DFT-PBEsol run on Al3B4N7 [#160], at 2.5 GPa (remark: without LO-TO splitting) finished: ω_max(Γ) = 1231 cm⁻¹
r2SCAN+rVV10 run on Pt2Se2ClF3 [P1] (remark: without LO-TO splitting) finished: ω_max(Γ) = 480 cm⁻¹
DFT-PBEsol run on nickel digermanide [#58] (remark: without LO-TO splitting) finished: ω_max(Γ) = 279 cm⁻¹
DFT-HSE06 run on NiPtSn2 [#164], on the lattice of NiPtBi2 (remark: without LO-TO splitting) finished: ω_max(Γ) = 195 cm⁻¹